At the ωB97M-V//r2SCAN+rVV10 level, the reaction [C5H13O2Si]* + Ru(dmbd)(CO)3 → [C5H13O2Si]Ru(dmbd)(CO)2* + CO (Ru(dmbd)(CO)3 = tricarbonyl(2,3-dimethylbutadiene)ruthenium) at a full inhibitor layer of trimethoxy(propyl)silane (bound by Si(nPr)(OMe)3 + H* → SiC5H13O2* + CH4O; 2.8 per nm²) on amorphous SiO2 surface with an OH density of 4.1 nm⁻² (A = 1.45 nm² per cell) (remark: not checked against measurements; one patch of a glass that a learned potential made; the slab has a lower form) shows an energy of the transition state with respect to the separated reactants of 1.15 eV, an energy barrier with respect to the adsorbed state of 1.81 eV, a reaction energy from the separated reactants to the adsorbed products of 0.99 eV and an overall energy change of reaction from isolated reactants to isolated products of 1.09 eV.